| Crystal | Symmetry | Case | lab value | Method | Remark | Result |
|---|---|---|---|---|---|---|
| Ga3Al5N8 | Pm | Pm order with 50% unlike pairs | - | SevenNet-0+D3(BJ) (machine-learned potential) | - | formation energy -1.20 eV per atom |
| tetragonal intermetallic Ta2MnOs | P4/mmm, no. 123 | - | - | PBEsol+SOC | - | net magnetic moment 0.06 μB per atom |
| triclinic Cu2ZnPbS2Se2 | P1, no. 1 | - | - | PBEsol | - | volume 21.8 Å³ per atom |
| hexagonal intermetallic UPt2Sn | P63/mmc, no. 194 | - | - | WC | - | density of states within about 0.2 eV of the Fermi level 1.607 states/eV per atom; spin polarisation near the Fermi level 45.77 %; largest spin moment on one atom 1.235 μB |
| Sc2LiAgS4 | Ima2 | on the lattice of Sc2LiAgSe4 | - | TASK | - | calculated smallest direct gap 1.780 eV |
| SrNiO3 | P63mc | -1.5% biaxial strain in the (11-20) plane | - | PBEsol | - | energy relative to the unstrained cell 3.666 meV/atom; mean in-plane stress, positive in tension -3.046 GPa |
| MgLa2CrO6 | R-3 | +1.6% biaxial strain in the (0001) plane | - | r²SCAN+SOC | - | net magnetic moment 0.20 μB per atom |
| orthorhombic intermetallic Zr2Ag2Mg3Sn | Fmmm, no. 69 | in the Zr2Ag2In3Sn lattice | - | LDA | - | calculated band gap 0.00 eV |
| monoclinic AgZn2AlSe4 (silver zinc aluminum selenide) | Pm, no. 6 | - | - | PBEsol | - | density 5.152 g/cm³; mean distance to the nearest neighbour 2.416 Å; lattice constant a 6.684 Å; lattice constant b 3.977 Å; lattice constant c 7.052 Å; β of the conventional cell 90.18 ° |
| cubic intermetallic CuIn3 | Pm-3m, no. 221 | - | - | PBEsol | - | formation energy 0.18 eV per atom |
| orthorhombic Co3Ni3Al5Ge (cobalt nickel aluminum germanide) | Cmm2, no. 35 | - | - | r²SCAN | - | density 6.661 g/cm³; mean distance to the nearest neighbour 2.449 Å; lattice constant a 4.065 Å; lattice constant b 12.21 Å; lattice constant c 5.631 Å; mean distance from the Ni site to its 14 nearest neighbours 2.646 Å |
| orthorhombic AgCNS | - | - | - | HLE17 | - | median energy of the optical transitions 7.218 eV |
| CrFeCo4Al2 | R-3m | - | - | r²SCAN | - | volume 11.3 Å³ per atom |
| orthorhombic C2N2Te2 | P212121, no. 19 | at 1 GPa | - | rev-vdW-DF2 | doubtful | hole mass (harmonic mean over directions) 2.303 m_e |
| tetragonal intermetallic V7Ni | I4/mmm, no. 139 | - | - | LDA (VWN) | - | density of states within about 0.2 eV of the Fermi level 0.993 states/eV per atom |
| trigonal intermetallic Ni2Au3CuSn6 | P-31m, no. 162 | ordered, space group P-31m, 67% unlike pairs | - | PBEsol | - | volume 19.5 Å³ per atom |
| C12H11Cl3CoN6 | P-1 | at 1 GPa | - | LDA | - | largest spin moment on one atom 2.290 μB |
| ScGaO3 | P63/mmc | - | - | GW (G0W0@PBEsol) | - | calculated band gap 3.56 eV |
| triclinic C5H4N2O3S2 | P-1, no. 2 | -3.6% isotropic strain within the (001) plane | - | HSE06+D3(BJ) | - | mean electron effective mass 2.33 electron masses |
| trigonal GeBi4Se7 | P-3m1, no. 164 | - | - | HSE06 | - | calculated smallest direct gap 0.853 eV |
| hexagonal lanthanum trifluoride | P63/mmc, no. 194 | - | LaF3 (P-3c1): band gap 9.7 eV | PBEsol+D3 | - | calculated band gap 6.12 eV |
| tetragonal NpSi3 (neptunium silicide) | P4/mmm, no. 123 | - | - | BEEF-vdW | - | net magnetic moment 0.00 μB per atom |
| rhombohedral Ga3Al5PAs7 | R3m, no. 160 | - | - | MACE-MPA-0 (machine-learned potential) | - | volume 23.1 Å³ per atom |
| rhombohedral digadolinium carbide | R-3m, no. 166 | -3% uniaxial deformation along [0001], cell otherwise fixed | - | HSE06 | - | density of states within about 0.2 eV of the Fermi level 0.311 states/eV per atom; spin polarisation near the Fermi level 3.47 %; largest spin moment on one atom 7.184 μB; energy relative to the unstrained cell 4.436 meV/atom; uniaxial stress, positive in tension -2.299 GPa |